Calculated properties

ordered Ga₀.₅Al₀.₅Sb in P-4m2, No. 115, temperature: 300 by r2SCAN+rVV10 -> lattice thermal conductivity along c at 300 K by the Boltzmann equation in r2SCAN 39.04 W/(m K)
lithium beryllium aluminum sulfide (LiBe₂AlS₄) in Pc, No. 7, temperature: 300, grain: 20 by r2SCAN -> lattice thermal conductivity along c at 300 K by the Boltzmann equation in r2SCAN 27.29 W/(m K)
GaBP₂ in P-4m2, No. 115, temperature: 300, grain: 20 by r2SCAN -> lattice thermal conductivity along c at 300 K by the Boltzmann equation in r2SCAN 61.23 W/(m K)
HfEr₂SeS₄ in Pnma, No. 62, temperature: 300 by r2SCAN -> lattice thermal conductivity along c at 300 K by the Boltzmann equation in r2SCAN 3.53 W/(m K)